At the transition-state theory on r2SCAN+rVV10 level, bis(cyclopentadienyl)dihydridomolybdenum adsorbed on O-terminated TiN(111) with 1 ML O on the sites of the next N layer and H on 1/3 of the O atoms (0.93 nm² supercell, gas pressure 10 Pa) (remark: not checked against measurements) shows a log10 of the equilibrium fractional coverage by the intact molecule at 250 °C, ignoring reactions of -3.9.
At the transition-state theory on ωB97M-V//r2SCAN+rVV10 level, chlorotrimethylsilane adsorbed on amorphous Si3N4 with 4.3 NH2 and 4.3 NH per nm² (1.16 nm² cell, gas at 10 Pa) (remark: not checked against measurements; one patch of a glass that a learned potential made; the slab has a lower form) shows a log10 of the equilibrium fractional coverage by the intact molecule at 250 °C, ignoring reactions of -6.9.
At the transition-state theory on HSE06-D3(BJ)//r2SCAN+rVV10 level, MoCl5 adsorbed on a full inhibitor layer of butylphosphonic acid (bound by BuPO3H2 + OH* → PC4H10O3* + H2O; 3.4 per nm²), less one molecule per cell, on OH-terminated amorphous SiO2 (4.1 OH nm⁻²) (1.45 nm² supercell, gas pressure 10 Pa) (remark: not checked against measurements; one patch of a glass that a learned potential made; the slab has a lower form; with estimated vibrations) shows a log10 of the equilibrium fractional coverage by the intact molecule at 400 °C, ignoring reactions of -0.4.
According to transition-state theory on optB88-vdW//r2SCAN+rVV10, tetrakis(dimethylamido)hafnium adsorbed on a full inhibitor layer of trimethoxy(phenyl)silane (bound by SiPh(OMe)3 + H* → SiC8H11O2* + CH4O; 2.5 per nm²) on OH-terminated amorphous HfO2 (6.7 OH nm⁻²) (1.19 nm² supercell, gas pressure 10 Pa) (remark: not checked against measurements; one patch of a glass that a learned potential made; with estimated vibrations) has a log10 of the equilibrium fractional coverage by the intact molecule at 250 °C, ignoring reactions of -5.5.
At the transition-state theory on r2SCAN+rVV10 level, Mo(CO)6 adsorbed on a full inhibitor layer of butylamine (bound by BuNH2 → C4H10N* + ½ H2; 6.1 per nm²), less one molecule per cell, on bare W(110) (1.48 nm² cell, gas at 10 Pa) (remark: not checked against measurements; it binds more strongly between the inhibitors; rates may be too high at low temperature; with estimated vibrations) shows a log10 of the equilibrium fractional coverage by the intact molecule at 250 °C, ignoring reactions of -9.5.
At the transition-state theory on r2SCAN+rVV10 level, tetrakis(dimethylamido)hafnium adsorbed on a full inhibitor layer of (dimethylamino)trimethylsilane (bound by SiMe3(NMe2) + H* → SiC3H9* + C2H7N; 3.0 per nm²), less one molecule per cell, on monoclinic ZrO2(-111), hydroxylated (4.5 bridging OH per nm²) (1.33 nm² supercell, gas pressure 10 Pa) (remark: not checked against measurements; with estimated vibrations) shows a log10 of the equilibrium fractional coverage by the intact molecule at 250 °C, ignoring reactions of -11.1.
At the transition-state theory on optB88-vdW//r2SCAN+rVV10 level, tricarbonyl(trimethylenemethane)ruthenium adsorbed on a full inhibitor layer of ethanol (bound by EtOH → C2H5O* + ½ H2; 5.4 per nm²), less one molecule per cell, on clean (0001) facet of Co (1.47 nm² supercell, gas pressure 10 Pa) (remark: not checked against measurements; the reference layer relaxed to a lower form; with estimated vibrations) shows a log10 of the equilibrium fractional coverage by the intact molecule at 250 °C, ignoring reactions of -8.3.
According to transition-state theory on HSE06-D3(BJ)//r2SCAN+rVV10, tricarbonyl(trimethylenemethane)ruthenium adsorbed on a full inhibitor layer of butanethiol (bound by BuSH + OH* → C4H9S* + H2O; 2.7 per nm²), less one molecule per cell, on OH-terminated amorphous TiO2 (4.1 OH nm⁻²) (1.46 nm² supercell, gas pressure 10 Pa) (remark: not checked against measurements; one patch of a glass that a learned potential made; with estimated vibrations) has a log10 of the equilibrium fractional coverage by the intact molecule at 250 °C, ignoring reactions of -7.8.
According to transition-state theory on rev-vdW-DF2//r2SCAN+rVV10, tricarbonyl(trimethylenemethane)ruthenium adsorbed on a full inhibitor layer of bis(dimethylamino)dimethylsilane (bound by SiMe2(NMe2)2 → SiC6H17N2* + ½ H2; 1.2 per nm²) on clean (111) facet of Pt (1.67 nm² supercell, gas pressure 10 Pa) (remark: not checked against measurements; with estimated vibrations) has a log10 of the equilibrium fractional coverage by the intact molecule at 250 °C, ignoring reactions of -0.1.
According to transition-state theory on ωB97M-V//r2SCAN+rVV10, aniline adsorbed on hydroxylated (0001) surface of hexagonal La2O3 with 10.0 OH groups per nm² (1.20 nm² supercell, gas pressure 10 Pa) (remark: not checked against measurements; includes a rearrangement of the surface; the slab has a lower form; the surface has many forms, and lower ones may exist) has a log10 of the equilibrium fractional coverage by the intact molecule at 250 °C, ignoring reactions of -3.3.
At the transition-state theory on r2SCAN+rVV10 level, bis(tert-butylimido)bis(dimethylamido)molybdenum adsorbed on amorphous MoO3 with 4.1 OH per nm² (a model of molybdenum's native oxide) (1.46 nm² cell, gas at 10 Pa) (remark: not checked against measurements; an electron probably moves on adsorption; one patch of a glass that a learned potential made; the adsorbed molecule is an ion) shows a log10 of the equilibrium fractional coverage by the intact molecule at 250 °C, ignoring reactions of -1.1.
At the transition-state theory on r2SCAN+rVV10 level, HfCl4 adsorbed on a full inhibitor layer of butylphosphonic acid (bound by BuPO3H2 → PC4H10O3* + ½ H2; 5.4 per nm²), less one molecule per cell, on bare Cu(111) (1.48 nm² cell, gas at 10 Pa) (remark: not checked against measurements; the adsorbed precursor has a lower state, perhaps behind a barrier; the reference layer relaxed to a lower form; with estimated vibrations) shows a log10 of the equilibrium fractional coverage by the intact molecule at 250 °C, ignoring reactions of -10.4.
According to transition-state theory on r2SCAN+rVV10, (1,3-cyclohexadiene)(p-cymene)ruthenium adsorbed on Cu native-oxide surrogate, Cu2O(100) with 5.6 bridging OH per square nanometer (1.43 nm² supercell, gas pressure 10 Pa) (remark: not checked against measurements; crowded by its periodic images) has a log10 of the equilibrium fractional coverage by the intact molecule at 250 °C, ignoring reactions of -2.6.
According to transition-state theory on rev-vdW-DF2//r2SCAN+rVV10, Mo(CO)6 adsorbed on a full inhibitor layer of ethanol (bound by EtOH + OH* → C2H5O* + H2O; 5.4 per nm²), less one molecule per cell, on OH-terminated amorphous Al2O3 (7.2 OH nm⁻²) (1.11 nm² supercell, gas pressure 10 Pa) (remark: not checked against measurements; one patch of a glass that a learned potential made; the slab has a lower form; with estimated vibrations) has a log10 of the equilibrium fractional coverage by the intact molecule at 250 °C, ignoring reactions of -7.9.
According to transition-state theory on ωB97M-V//r2SCAN+rVV10, methoxo(methyl)bis(methylcyclopentadienyl)hafnium adsorbed on AlN(0001) fully covered by NH2 and NH3 in a 3:1 ratio, one per top Al site (1.00 nm² supercell, gas pressure 10 Pa) (remark: not checked against measurements; the polar slab has an unscreened field) has a log10 of the equilibrium fractional coverage by the intact molecule at 250 °C, ignoring reactions of -6.0.
According to transition-state theory on r2SCAN+rVV10, RuO4 adsorbed on a full inhibitor layer of pivalic acid (bound by tBuCOOH → C5H9O2* + ½ H2; 3.8 per nm²) on clean (0001) facet of Ru (1.57 nm² supercell, gas pressure 10 Pa) (remark: not checked against measurements; the inhibitors move aside, over an unknown barrier; with estimated vibrations) has a log10 of the equilibrium fractional coverage by the intact molecule at 250 °C, ignoring reactions of 0.0.
According to transition-state theory on rev-vdW-DF2//r2SCAN+rVV10, bis(ethylcyclopentadienyl)ruthenium adsorbed on a full inhibitor layer of trimethoxy(propyl)silane (bound by Si(nPr)(OMe)3 + H* → SiC5H13O2* + CH4O; 2.0 per nm²), less one molecule per cell, on model native oxide of W: a-WO3, 4.1 OH nm⁻² (1.46 nm² supercell, gas pressure 10 Pa) (remark: not checked against measurements; one patch of a glass that a learned potential made; with estimated vibrations) has a log10 of the equilibrium fractional coverage by the intact molecule at 250 °C, ignoring reactions of -5.6.
At the transition-state theory on r2SCAN+rVV10 level, Mo(CO)6 adsorbed on a full inhibitor layer of aniline (bound by aniline → C6H6N* + ½ H2; 2.6 per nm²) on clean (110) facet of Mo (1.54 nm² supercell, gas pressure 10 Pa) (remark: not checked against measurements; with estimated vibrations) shows a log10 of the equilibrium fractional coverage by the intact molecule at 250 °C, ignoring reactions of -8.3.
At the transition-state theory on r2SCAN+rVV10 level, tetrakis(dimethylamido)hafnium adsorbed on a full inhibitor layer of bis(dimethylamino)dimethylsilane (bound by SiMe2(NMe2)2 + H* → SiC4H12N* + C2H7N; 3.1 per nm²), less one molecule per cell, on OH-terminated amorphous Ta2O5 (4.7 OH nm⁻²) (1.27 nm² supercell, gas pressure 10 Pa) (remark: not checked against measurements; one patch of a glass that a learned potential made; the slab has a lower form; with estimated vibrations) shows a log10 of the equilibrium fractional coverage by the intact molecule at 250 °C, ignoring reactions of -6.9.
At the transition-state theory on rev-vdW-DF2//r2SCAN+rVV10 level, tricarbonyl(trimethylenemethane)ruthenium adsorbed on a full inhibitor layer of butanethiol (bound by BuSH + OH* → C4H9S* + H2O; 3.8 per nm²) on amorphous RuO2 film on Ru(0001) bearing 3.8 OH/nm² (model of the native oxide on Ru) (1.57 nm² supercell, gas pressure 10 Pa) (remark: not checked against measurements; its electronic state is in doubt; one patch of a glass that a learned potential made; with estimated vibrations) shows a log10 of the equilibrium fractional coverage by the intact molecule at 250 °C, ignoring reactions of -9.4.
According to transition-state theory on rev-vdW-DF2//r2SCAN+rVV10, butanethiol adsorbed on a-Si2N2O surface with 1.7 NH2 nm⁻², 3.4 OH nm⁻² and 3.4 NH nm⁻² (1.18 nm² supercell, gas pressure 10 Pa) (remark: not checked against measurements; one patch of a glass that a learned potential made; the slab has a lower form) has a log10 of the equilibrium fractional coverage by the intact molecule at 250 °C, ignoring reactions of -7.2.